Calculated properties

r2SCAN meta-GGA run on FeYSi in P4/nmm finished: density of states within about 0.2 eV of the Fermi level = 0.804 states/eV per atom
r2SCAN meta-GGA run on SnVS₃Se in P3m1, +3.6% shear strain between [11-20] and [1-100] finished: density of states within about 0.2 eV of the Fermi level = 0.208 states/eV per atom, spin polarisation near the Fermi level = 82.46 %, largest spin moment on one atom = 1.360 μB